{"formula": "bare 4H-SiC(11-20)", "case": "C atom (in C2H3O2; bonded to 2 O and C, and to C of the surface) of reacted acetic acid (split into C2H3O2 (on C and Si) and H (on C)), coverage 0.93 per nm²", "xc": "PBEsol ΔSCF on r2SCAN+rVV10 geometries", "remark": "not checked against measurements; other products may be lower", "C 1s XPS chemical shift referenced to the C atom bonded to C and 2 O in the free AcOH molecule [eV]": -1.75}